* Zn diffusion in bulk Rh: DFT (PBEsol) (remark: the same calculation in r2SCAN missed its lab check) migration barrier of the Zn_Rh–V_Rh complex 1.82 eV